Simulation summary

Calculations on an O atom (bonded to 2 In and 1 Ga; 2.97 Å from the defect) at interstitial H (charge -1; as a hydroxyl; nearest metals In at 2.3 Å, Ga at 2.5 Å, In at 2.5 Å, Ga at 2.8 Å and Zn at 3.0 Å) in amorphous InGaZnO4 (cooled at 3 K/ps) with LAK on r²SCAN geometries (remark: such values missed their lab check; a learned potential made the glass; metals trap two of the electrons, and in HSE06 such forms are almost never as stable as charge +1) yield an oxygen-17 quadrupolar coupling C_Q of 4.40 MHz.